First-principles data

Ca₃Ac₂Sn₄ (#14) | r2SCAN | theoretical density: 5.90 g cm⁻³ | decomposition energy (negative if stable): -88 meV atom⁻¹ | crystal binding energy relative to isolated atoms: 3.81 eV/atom
Cu2V2O7 (Fdd2) | r2SCAN | theoretical density: 4.03 g cm⁻³ | decomposition energy (negative if stable): 8 meV atom⁻¹ | crystal binding energy relative to isolated atoms: 5.25 eV/atom; vs observed: density 3.969 g/cm³ (α, single crystal, measured density)
Cs₂AgNdBr₆ (#225) | r2SCAN+rVV10 | theoretical density: 4.56 g cm⁻³ | decomposition energy (negative if stable): 17 meV atom⁻¹
Ho₂W₂C₃ (#12) | r2SCAN | theoretical density: 11.98 g cm⁻³ | decomposition energy (negative if stable): -31 meV atom⁻¹ | DOS(EF): 0.21 per eV per atom
NaBa2O (Cmme) | r2SCAN+rVV10 | theoretical density: 2.93 g cm⁻³ | decomposition energy (negative if stable): -7 meV atom⁻¹ | crystal binding energy relative to isolated atoms: 3.53 eV/atom | DOS(EF): 0.49 per eV per atom
MgInGaO₄ (#160) | r2SCAN | theoretical density: 5.57 g cm⁻³ | decomposition energy (negative if stable): 31 meV atom⁻¹ | crystal binding energy relative to isolated atoms: 4.85 eV/atom
Ge(TeO₃)₂ (#14) | r2SCAN | theoretical density: 5.10 g cm⁻³ | decomposition energy (negative if stable): -13 meV atom⁻¹ | crystal binding energy relative to isolated atoms: 4.14 eV/atom
KSrN₄ (#12) | r2SCAN+rVV10 | theoretical density: 3.09 g cm⁻³ | decomposition energy (negative if stable): 25 meV atom⁻¹ | crystal binding energy relative to isolated atoms: 4.15 eV/atom | DOS(EF): 0.23 per eV per atom
BaPd₂SnAs (#129) | r2SCAN | theoretical density: 8.02 g cm⁻³ | decomposition energy (negative if stable): 43 meV atom⁻¹ | crystal binding energy relative to isolated atoms: 4.06 eV/atom | DOS(EF): 0.51 per eV per atom
Ca₃Ni₆RuB₂ (#8) | r2SCAN | theoretical density: 6.05 g cm⁻³ | decomposition energy (negative if stable): 30 meV atom⁻¹ | crystal binding energy relative to isolated atoms: 4.67 eV/atom | DOS(EF): 0.67 per eV per atom
KAsTeO₆ (#149) | r2SCAN | theoretical density: 4.25 g cm⁻³ | decomposition energy (negative if stable): -67 meV atom⁻¹ | crystal binding energy relative to isolated atoms: 3.97 eV/atom
Ti3SnN2 (P63/mmc) | r2SCAN | theoretical density: 6.37 g cm⁻³ | decomposition energy (negative if stable): 33 meV atom⁻¹ | crystal binding energy relative to isolated atoms: 5.88 eV/atom | DOS(EF): 0.60 per eV per atom